Computed values

CaO6Sn2Sr [P4/mmm, No. 123]
functional: HSE06@PBE
calculated band gap: 3.34 eV

GeInO7ScSi [P1, No. 1], -1.2% biaxial strain parallel to (001)
functional: DFT-PBEsol
calculated band gap: 3.38 eV

MgSe [R-3m], on the lattice of MnSe
functional: DFT (LDA)
calculated band gap: 1.76 eV
experiment: unstrained MgSe (zinc blende, F-43m): band gap 4.05 eV (300 K)

GeN4Si2 [P2_1/m, No. 11]
functional: hybrid DFT (HSE06)
calculated band gap: 5.22 eV

AuAg [R-3m], started as CuPt type
functional: DFT-PBE
calculated band gap: 0.00 eV

HfNbCN [R3m]
functional: RPBE
calculated band gap: 0.00 eV

S6Sn2Ti [C2/m, No. 12]
functional: MS2
calculated band gap: 0.51 eV

CuLaO3Rb [Imm2, No. 44]
functional: DFT-PBE
calculated band gap: 0.00 eV

cubic AlLaO3, +3% (110) biaxial strain, out-of-plane dimension fixed
functional: HSE06@PBE
calculated band gap: 4.86 eV
experiment: unstrained AlLaO3 (perovskite): band gap 5.6 eV (d-state bandgap)

FO2Ta [P4/mmm, No. 123], ε_[110] = +0.75%, uniaxial
functional: SCAN
calculated band gap: 1.87 eV
experiment: unstrained FO2Ta (Pm-3m): optical gap 4.1 eV (powder, diffuse reflectance)

Fe3SSe2 [P4/nmm], -1.6% biaxial strain in the (001) plane
functional: rev-vdW-DF2
calculated band gap: 0.00 eV

WMoS3Se [P3m1], -2% biaxial strain in the (0001) plane
functional: HSE06@PBE
calculated band gap: 1.30 eV

Ge2O5Zn [P-1, No. 2]
functional: DFT (LDA)
calculated band gap: 2.11 eV

GaIn2N4Y [I-4, No. 82]
functional: PW91
calculated band gap: 1.06 eV

Cl8HfZr [P2, No. 3], +1.5% (001) biaxial strain, out-of-plane dimension fixed
functional: r²SCAN+D3(BJ)
calculated band gap: 4.02 eV

GeHfO3 [Pm-3m, No. 221]
functional: hybrid DFT (HSE06)
calculated band gap: 2.65 eV

Fe5Ni5Y2 [Amm2, No. 38], +1% biaxial strain parallel to (001)
functional: DFT-PBE
calculated band gap: 0.00 eV

AlLi2PTe [P4/mmm, No. 123]
functional: DFT-PBEsol
calculated band gap: 0.00 eV

AlInN2 [Cm], +1.5% biaxial strain in the (001) plane, other dimensions held
functional: hybrid DFT (HSE06)
calculated band gap: 2.23 eV
experiment: Al0.5In0.5N (alloy, wurtzite, P63mc): optical gap 2.56 eV (film, sputtered on sapphire, degenerate n-type 10^20-10^21 cm-3, Burstein-Moss shifted)

AlBi2In [R-3m, No. 166]
functional: r²SCAN+D4
calculated band gap: 0.00 eV

CaGeIn2Si [I4mm, No. 107]
functional: DFT (r2SCAN)
calculated band gap: 0.00 eV

SeTe3Zr2 [P-3m1, No. 164]
functional: DFT (r2SCAN)
calculated band gap: 0.00 eV

cubic perovskite O3PbZr, under 8 GPa pressure
functional: DFT-PBE
calculated band gap: 2.47 eV

GeTi3O8 [P-4m2], on the lattice of HfTi3O8
functional: GFN1-xTB (tight binding)
calculated band gap: 1.78 eV